Compound  Space group  Case  Functional  Remark  Result
hydroxylated α-cristobalite SiO2(101) with 4.9 single silanols per nm²  -  reaction O-BCl2* + NH3 → O-BCl(NH2)* + HCl (co-reactant's ligand exchange; following O-H* + BCl3 → O-BCl2* + HCl; the grafted B is bonded to one O of the surface), 1.63 nm² simulation cell  ωB97M-V//r²SCAN+rVV10  not checked against measurements; other bonds change too  reaction energy from separated reactants to separated products -0.39 eV
wurtzite Al0.67Sc0.33N containing 16.7 at.% yttrium relative to total cations  -  (0001) growth plane, +2% biaxial strain, disorder represented by a single quasi-random Al24Sc16Y8N48 supercell  DFT-LDA  the same calculation in r2SCAN+rVV10 missed its lab check  k_t² 41.3 %
beta-Si3N4  P6_3/m  interstitial O next to P at the Si position (O_{i}–P_{Si}), charge 0, spin 1/2, about Cs symmetry, nucleus: Si with 4 N at 1.72 to 1.73 Å, 1.72 Å from the atom with the most spin, mean of 2 alike  PBEsol on HSE06 geometries  the isotropic part lacks core polarization  isotropic HFCC of ²⁹Si 25.4 MHz; ²⁹Si anisotropic hyperfine parameter b (with A∥ = a + 2b) 0.77 MHz
CH3C(CH3)OH adsorbed on the Rh (111) facet  -  -  RPBE//rev-vdW-DF2  the same calculation in rev-vdW-DF2 missed its lab check  formation energy (gas-phase references: CH4, H2O, H2) 3.34 eV
Zr(NMe2)4 adsorbed on Ru(0001), with a full layer of H in fcc hollows  -  0.99 intact molecules per nm²  rev-vdW-DF2  not checked against measurements; partly dissociated, with a bond stretched by over 18%; a bond of the surface opens  adsorption energy, negative when adsorption is favourable -1.47 eV
one W atom on a perfect hexagonal SiO2 bilayer sheet without a substrate  -  -  HSE06+rVV10 on r²SCAN+rVV10 geometries  not checked against measurements; the top is a crossing of two electronic states; a lower site may be missing; a trap on the path costs more to leave; assumes that the spin changes freely  energy barrier for passing through the monolayer from the landing site 1.38 eV
a-InGaZnO (In:Ga:Zn = 4:2:3)  -  Zn atom (neighbours O at 1.92, 1.97 and 2.04 Å; H at 1.74 Å; nearest metal Zn at 3.02 Å; 1.74 Å from the defect) at an O vacancy holding one H (charge -1; as H on metal; the missing O was bonded to 2 In and 2 Zn; nearest metals Zn at 1.8 Å, Zn at 1.9 Å, In at 2.1 Å, In at 2.5 Å and Zn at 3.6 Å)  r²SCAN  not checked against measurements; a learned potential made the glass; it may ionize in a larger cell; metals trap two of the electrons, and in HSE06 such forms are almost never as stable as charge +1; without the cell's charged background, about 0.2 eV higher per unit of positive charge; with the core hole its sign may differ  Zn 1s XPS binding energy shift (initial-state approximation) referenced to the mean of all Zn sites in the defect-free film 0.43 eV; Zn 1s binding energy shift in the initial-state approximation, relative to the same atom without the defect 0.87 eV
silver cluster (n = 5) on a bare MgO(100) substrate  -  lowest-energy structure found, unreacted with the surface  GGA-PBEsol  the same calculation in r2SCAN+rVV10 missed its lab check  per-atom dissociation energy of the supported cluster into isolated adatoms 1.14 eV; binding energy of one atom to the rest of the adsorbed cluster, relative to an isolated adatom (positive if bound) 1.39 eV; E_form per atom (vs. bulk metal) 1.32 eV; Eb = (E_slab + n E_atom − E_cluster/slab)/n 1.77 eV; fragmentation energy into adsorbed clusters of 3 and 2 atoms 1.47 eV
the gas-phase dissociation AlHMeCl → AlMeCl + H  -  -  ωB97M-V//ωB97X-D3(BJ)  not checked against measurements  bond strength (BDE, 0 K) 3.63 eV
single Cr adatom on freestanding graphene with one C vacancy, lattice expanded 4% in both in-plane directions  -  -  rev-vdW-DF2 on r²SCAN+rVV10 geometries  not checked against measurements; leaving the opening costs more  energy barrier for passing through the monolayer from the landing site 1.77 eV
amorphous In-Ga oxide (In:Ga = 1:2)  -  In atom (bonded to 5 O; 3.52 Å from the defect) at an O vacancy holding one H (charge -1; as H on metal; the missing O was bonded to 4 In; nearest metals In at 2.0 Å, In at 2.1 Å, In at 2.2 Å, In at 2.8 Å and Ga at 3.3 Å)  HSE06 on r²SCAN geometries  such values missed their lab check, which had only other elements; a learned potential made the glass; metals trap two of the electrons, and in HSE06 such forms are almost never as stable as charge +1  ¹¹⁵In quadrupole coupling C_Q (eQV_zz/h) 76 MHz
single F atom inserted into amorphous MoN  -  average over structural models, each at its lowest-energy site  r²SCAN  a most stable site has a host atom moved to another place, and a lower one may have been missed; a learned potential made the glass  distance from F to the nearest host atom 2.11 Å; coordination number of F 2.7
reaction SiHFI(g) + e⁻ → SiHI⁺(g) + F⁻(g) + e⁻  -  -  CCSD(T)//ωB97X-D3(BJ)  not checked against measurements  0 K thermochemical limit for the reaction 10.45 eV
gas-phase reaction Ge(NHMe)4 → Ge(NHMe)3 + NHMe  -  -  a collision-limit estimate on ωB97M(2)//PBE0-D3(BJ)  not checked against measurements  common logarithm of an upper bound on the high-pressure-limit rate constant in s⁻¹ at 200 °C -18.0; common logarithm of an upper bound on the high-pressure-limit rate constant in s⁻¹ at 300 °C -11.4; common logarithm of an upper bound on the high-pressure-limit rate constant in s⁻¹ at 400 °C -6.8
rhombohedral GeTe  -  Y at the Ge position (Y_{Ge})  HSE06 + a hydrogenic model with r²SCAN's band mass  spin-orbit coupling matters here, and is left out; this method missed its lab check  (+/0) level relative to the valence band maximum 0.73 eV; (+/0) level's depth below the conduction band minimum 0.00 eV
short-circuited TiN(111)/Al0.67Sc0.33N(0001)/TiN(111) capacitor with a wurtzite film and Ti-terminated electrodes  -  8 cation planes thick, ordered alloy with zigzag chains of the rarer cation, at +1% biaxial strain, rock-salt TiN strained to fit the film, abrupt single-domain model, planes counted from the interface that the polarization points away from  r²SCAN+rVV10  not checked against measurements  layer-averaged cation Bader charge (cation layer 7) 2.23 e; layer-averaged cation Bader charge (cation layer 8) 1.74 e
lone chromium atom on a free-standing one-layer h-BN membrane with a 21.8° pentagon/heptagon tilt grain boundary of the N-N bonded type  -  adsorption site on approach from below  r²SCAN+rVV10  this method missed its lab check  signed height from the midplane of the layer, positive above -2.62 Å
dimerized Si(100) (2×1) fully covered by OH/H pairs, one per dimer, with the OH groups in line along one side of the row  -  C atom (bonded to 3 H and C; one of 2 alike) of intact adsorbed AlMe2(OiPr), coverage 0.85 × 10¹⁴ cm⁻²  r²SCAN ΔSCF on r²SCAN+rVV10 geometries  its lab check passed, but had no case like this  C 1s binding energy (referenced to the vacuum level of the adsorbate-free surface, calibrated to one measured line) 288.98 eV
polar Pca2₁ phase of ZrO2 with 3.12 cat.% Ca and compensating vacancies on 1.56% of O sites  -  (111) growth plane, +1% biaxial strain, disorder represented by a single quasi-random Zr31CaO63 supercell  r²SCAN+rVV10  -  CN_eff(Ca) 6.0; d_mean(Ca), bond length 2.310 Å; CN_eff(Zr) 6.6; d_mean(Zr), bond length 2.148 Å; CN_eff(O) 3.4; d_mean(O), bond length 2.150 Å
CH3C(N)NC* on Al/Co-terminated CoAl(110)  -  -  RPBE//rev-vdW-DF2  the same calculation in rev-vdW-DF2 missed its lab check; the program warned about an electronic state  formation energy (gas-phase references: CH4, NH3, H2) 4.71 eV
ZnO  P63mc  wurtzite structure, in shear on (11-22) along [-1-123], other stresses relaxed  r²SCAN  -  ΔV/V0 at shear strain γ = 1.4% 0.0 %; ΔV/V0 at shear strain γ = 3.5% 0.0 %; ΔV/V0 at shear strain γ = 7% -0.2 %; ΔV/V0 at shear strain γ = 10.5% -0.6 %; ΔV/V0 at shear strain γ = 14% -1.1 %; ΔV/V0 at shear strain γ = 17.5% -1.8 %
one H2O molecule on free-standing pristine monolayer InSe  -  -  r²SCAN+rVV10  bonds of the sheet break open  zero-point energy shift of the penetration transition state relative to the free-gas limit 0.051 eV
single oxygen atom on a pristine suspended graphene membrane  -  -  transition-state theory on rev-vdW-DF2 on r²SCAN+rVV10 geometries  not checked against measurements; bonds of the sheet break open; the atom probably desorbs more easily than it passes; rough, by a factor of ten or more; no tunnelling  decimal logarithm of the 25 °C crossing rate in s⁻¹ over the through-sheet barrier from the as-landed state -74.0; decimal logarithm of the 400 °C crossing rate in s⁻¹ over the through-sheet barrier from the as-landed state -25.6
solid Zr(C8H8F3)2Cl2 (C8H8F3 has SMILES FC(F)(F)CC[c-]1cccc1)  -  2 formula units per primitive cell of the C2/c molecular crystal  rev-vdW-DF2  -  density 1.833 g/cc; lattice constant along the unique axis 6.586 Å
pristine (0001) facet of hexagonal-phase La2O3  -  C atom (in C2H3O2; bonded to 3 H and C) of reacted acetic acid (split into C2H3O2 (on La) and H (on O)), coverage 0.83 × 10¹⁴ cm⁻²  r²SCAN on r²SCAN+rVV10 geometries  other products may be lower  Bader charge on C in the ground state -0.02 e
amorphous HfO2 surface with an OH density of 6.7 nm⁻²  -  reaction O-H* + HfCp(NMe2)3 → O-Hf(C5H5)(NMe2)2* + HNMe2 (HfCp(NMe2)3 = (cyclopentadienyl)tris(dimethylamido)hafnium) at a full inhibitor layer of pyrrole (bound by pyrrole + OH* → C4H4N* + H2O; 3.3 per nm²), less one molecule per cell,, 1.19 nm² periodic slab model  rev-vdW-DF2//r²SCAN+rVV10  not checked against measurements; an unconfirmed saddle; one patch of a glass that a learned potential made  transition-state level, with the zero of energy at the separated reactants 0.45 eV; barrier height measured from the adsorbed state 1.68 eV; ETS(inhibited) − ETS(uninhibited), each at its best site 1.85 eV
gaseous BH  -  name: boron monohydride  CCSD(T)//ωB97X-D3(BJ)  -  IP_vert 9.78 eV; adiabatic ionization potential 9.78 eV
CoCl2 (10-14)  -  reaction Co* + Cl* + CH4(g) → Co(CH3)* + HCl(g) at a top Co atom (originally bonded to 5 Cl), in-plane supercell area: 1.49 nm2  r²SCAN+rVV10  not checked against measurements; another spin state is close in energy  reaction energy of ligand uptake 2.53 eV
elementary step CH3NCH* + O* → CH3NC* + OH* on Cu(111)  -  -  RPBE//rev-vdW-DF2  -  energy barrier measured from the isolated adsorbed reactants 0.45 eV
amorphous WO3 with 4.1 × 10¹⁴ OH/cm² (model of W native oxide)  -  reaction HfCp(NMe2)3 → Hf(C5H5)(NMe2)2* + NMe2* (HfCp(NMe2)3 = (cyclopentadienyl)tris(dimethylamido)hafnium), 1.46 nm² periodic slab model  r²SCAN+rVV10  one patch of a glass that a learned potential made  length of the new Hf-O bond in the product 2.03 Å; length of the new N-W bond in the product 1.97 Å
CuAl2  I4/mcm  vacancy-mediated migration of Sn, at an Al lattice site with a paired Al vacancy, rich limits bounded by the pure elements or by spontaneously forming vacancies, no competing compounds included  RPBE on r²SCAN geometries  the same calculation in r2SCAN missed its lab check; an upper bound; diffusion in real samples may be far faster  activation energy for diffusion including vacancy formation in the copper-rich limit 1.53 eV; activation energy for diffusion including vacancy formation in the aluminum-rich limit 1.76 eV
aqueous Si(GeH3)(OH)2-GeH3 + NH2O⁻ reaction (Si–Ge cleavage, SiGe cluster model)  -  explicit solvation by 3 further H2O, 1 mol dm⁻³ etchant, by an associative mechanism  ωB97M-V/SMD//B3LYP-D4  this method missed its lab check  electronic energy ΔE of the prereaction complex referenced to the free reactants -95.8 kJ/mol; electronic energy ΔE of transition state 1 (hydrogen transfer and Si–O bond formation) referenced to the free reactants -61.0 kJ/mol; electronic energy of the first intermediate (adduct) relative to the separated reactants -87.2 kJ/mol; electronic energy ΔE of the second TS (rupture of the Si–Ge bond) measured from the separated reactants -79.8 kJ/mol; INT2 electronic energy relative to infinitely separated reactants (bond broken, new substituent on the central atom) -106.2 kJ/mol; relative electronic energy of TS3 (H transfer, separated reactants set to zero) -83.7 kJ/mol